LDA gives LaYO3 in C2/m (remark: doubtful: it includes the strain energy of another functional's geometry) an alloy formation enthalpy from the P-3m1 parent compounds La2O3 and Y2O3 of 27.73 meV atom⁻¹.